amorphous InGaZnO4 with 6.9 OH per nm², surface Zn atom (bonded to 3 O, and to C of the adsorbate; 0.7 Å below the adsorbate-free surface's top heavy atom) beside intact adsorbed Pt(MeCp)Me3, coverage 0.86 per nm²
functional: PBEsol ΔSCF on r²SCAN+rVV10 geometries
remark: its lab check passed, but had no case like this; one small patch, and a learned potential made the glass; the surface is metastable, as it has a lower form; partly dissociated, with a bond stretched by over 18%; its calibration, in a metal, may not carry over; a bond of the surface opens
Zn 2p3/2 core ionization energy (relative to the vacuum level of the surface with no adsorbate, calibrated using one experimental peak): 1026.25 eV

GaAs (gallium arsenide) (space group #216), P on As's site at the Ga core of the perfect 60° dislocation, Burgers vector 1/2⟨110⟩, line along ⟨110⟩, glide plane (111), core structure: glide set, with a 5/7 ring and a single period, one defect per 16.0 Å of line
functional: dielectric-dependent r²SCAN hybrid on r²SCAN geometries
remark: the same calculation in r2SCAN missed its lab check in Si
E_b to the dislocation (q = 0, E_b > 0 attractive): 0.14 eV

Ti(N(CH3)2)2Cl2 adsorbed on Al-terminated Al3Ti(110) precovered with 5.0 C2H5 per nm², supercell area of 1.4 nm²
functional: optB88-vdW//rev-vdW-DF2
remark: the same calculation in rev-vdW-DF2 missed its lab check on clean surfaces
adsorption energy ΔE_ads (exothermic negative): -0.74 eV

m-zirconium dioxide, Ti_{Zr}–Ca_{Zr} pair, ground-state structure at each charge state q
functional: HSE
remark: not checked against measurements
Ω_rel for q = -2 with E_F at the valence-band maximum: 4.2 Å³
relaxation volume (charge state -2, electron reservoir at the CBM): 5.4 Å³
linear strain dependence of the formation energy under in-plane biaxial tension on (001), defect charge -2, Fermi level pinned at the valence band edge: -92 meV/%
dE^f/dε under [100] uniaxial tension, charge state -2, E_F = E_V: -93 meV/%